DFT results

Compound  Space group  Functional  Result
KFeSe₂  C2/c  PET-OMat-S (machine-learned potential)  enthalpy of formation -0.7 eV/atom
SnMo₂Se₄Te₂  P3m1  DFT-HSE06  theoretical band gap E_g 0.0 eV